{"formula": "CdHg5Te6", "sg": "P31m", "xc": "r2SCAN0", "ΔE_mix vs. P63mc CdTe and P63mc HgTe [meV atom⁻¹]": -1.384}